Calculated properties

Crystal, Space group, Functional, Result
MnPt6Cu intermetallic, Fm-3m, r2SCAN meta-GGA, EFG Vzz (Mn) -0.43 ×10²¹ V/m²; EFG asymmetry parameter η at the Mn site 0.00; Mn quadrupolar coupling constant CQ (absolute value) 3.41 MHz; highest nuclear quadrupole resonance frequency of manganese 1.02 MHz; EFG Vzz (Cu) -0.16 ×10²¹ V/m²; EFG asymmetry parameter η at the Cu site 0.00
MnRu5 intermetallic, P-62m, r2SCAN meta-GGA, 3d-projected electron count per Mn site in the occupied bands 5.6; mean energy of the filled manganese 3d states measured from the Fermi level -2.64 eV; 4d-projected electron count per Ru site in the occupied bands 7.2; mean energy of the filled ruthenium 4d states measured from the Fermi level -3.14 eV
Ti2Mo intermetallic, Pnma, r2SCAN meta-GGA, V/N 16 Å^3/atom
NbMoPt6 intermetallic, Pmm2, r2SCAN meta-GGA, N(EF) with SOC 0.54 per eV per atom
copper zirconium tin sulfide Cu2ZrSn2S5, C2/m, r2SCAN shifted to the HSE06 gap, refractive index in the long-wavelength limit 3.50; electronic contribution to the dielectric constant 12.2; refractive index at 589 nm 4.65; long-wavelength Δn 0.474; optical birefringence at 589 nm 1.265; direct absorption onset at α = 1 μm⁻¹ 1.58 eV
calcium niobium fluoride CaNbF6, P-1, r2SCAN shifted to the HSE06 gap, refractive index in the long-wavelength limit 1.42; electronic contribution to the dielectric constant 2.02; refractive index at 589 nm 1.47; long-wavelength Δn 0.008; optical birefringence at 589 nm 0.012; direct absorption onset at α = 1 μm⁻¹ 2.35 eV
Sr2IrN, P4/mmm, r2SCAN+rVV10, reflectance (λ = 450 nm) 41 %; reflectance (λ = 550 nm) 48 %; reflectance (λ = 633 nm) 42 %; reflectance (λ = 650 nm) 41 %
calcium rhodium hafnium oxide Ca2RhHfO6, P2_1/c, r2SCAN meta-GGA, average Bader volume per Ca atom 11.5 Å3; average Bader volume per Rh atom 10.7 Å3; average Bader volume per Hf atom 9.7 Å3; average Bader volume per O atom 12.7 Å3
zirconium zinc sulfide Zr4Zn2S, C2/m, r2SCAN meta-GGA, S quadrupolar coupling constant CQ (absolute value) 0.854 MHz; highest nuclear quadrupole resonance frequency of sulfur 0.469 MHz
SrCs2Br2Cl2, I4/mmm, r2SCAN+rVV10, valence-band hole effective mass within the ab plane 4.7 m_e; mh* along c 5.1 m_e
cesium osmium tungsten oxide CsOsWO6, Imma, r2SCAN meta-GGA, hole effective mass along [100] 0.65 m_e; mh* along c 3.4 m_e; hole effective mass along the b axis 5.5 m_e
Sc3Ru2PdSn3 intermetallic, P-62m, r2SCAN meta-GGA, Drude plasma energy ħΩ_p 3.61 eV; √⟨v_F²⟩ 3.63 ×10⁵ m/s; product of electrical resistivity ρ and carrier mean free path λ 14.7 ×10⁻¹⁶ Ω m²; minimum plasma energy ħω_p 2.75 eV; largest principal plasma frequency 4.91 eV; electrical resistivity times electron mean free path (ρ·λ) for transport along the best axis 8.16 ×10⁻¹⁶ Ω m²